Simulation summary

r²SCAN predicts that Zr$_{Nb}$[0] in Zr$_{2}$TiNbN$_{4}$ in P$\bar{6}$m2 (72-atom simulation cell) has a DOS within ~0.4 eV of E$_{F}$ of 0.358 states/eV per atom.